- AlPN2, free-standing 2D crystal, strained +1.6% along both in-plane axes: HSE theoretical smallest valence-to-conduction band gap at the same k-point 2.963 eV